First-principles data

Compound & Space group & System & Theory & Remark & Result \\
\hline
alpha-Al2O3 & R-3c & C-on-Al substitution (CAl), charge +2, spin 1/2, about C1 symmetry, nucleus: C with 3 O at 1.29 to 1.30 Å, part of the defect, 2.85 Å from the atom with the most spin & HSE06 hybrid DFT & - & smallest-magnitude principal value of the ¹³C hyperfine tensor -0.87 MHz; principal ¹³C hyperfine coupling constant of intermediate magnitude -0.93 MHz; ¹³C hyperfine tensor eigenvalue with the largest absolute value 1.51 MHz; core spin-polarisation contribution to the ¹³C Fermi contact term -0.08 MHz \\
aqueous conversion of [WO2F(OH)2(H2O)]⁻ (distorted octahedral, singlet) to [WO2F(OH)2]⁻ (square pyramidal, singlet) & - & reaction balanced with liquid water & r2SCAN-D4/SMD//B3LYP-D4 with no outer waters & not checked against measurements & standard free energy change ΔG° at 25 °C -2.9 kJ/mol \\